Computed values

| compound | space group | functional | result |
|---|---|---|---|
| ZrSn3S8 | #156 | rVV10 | computed widest gap near the Fermi level 0.860 eV; computed gap between filled and empty levels 0.860 eV |
| MoCr8 | #139 | DFT (r2SCAN) | lattice constant a 8.616 Å; lattice constant c 2.873 Å; density 7.971 g/cm³; mean distance to the nearest neighbour 2.436 Å; shortest distance between two atoms 2.397 Å |